Within r²SCAN, YPd₆Zn (space group P4/mmm) is found to have a dip position in the reflection spectrum of 610 nm and a R_min at the reflectivity dip of 47 %.

Within r²SCAN, ScNiGe₂ (space group Immm) is found to have a compression modulus of 119 GPa.

Within r2SCAN+rVV10, Cs₃Sr₂NpSe₆ (space group C2/m) is found to have a distance to the convex hull of 37 meV atom⁻¹, a cohesive energy E_c of 4.05 eV atom⁻¹, a density ρ of 5.12 g/cc and a formation energy with SOC of -1.774 eV atom⁻¹.

YAu₂Zn₃ (space group P6/mmm) was studied in r²SCAN, where its C11 equals 171 GPa, its C12 equals 81.0 GPa, its C13 equals 76.7 GPa, its C33 equals 207 GPa and its C44 equals 44.4 GPa.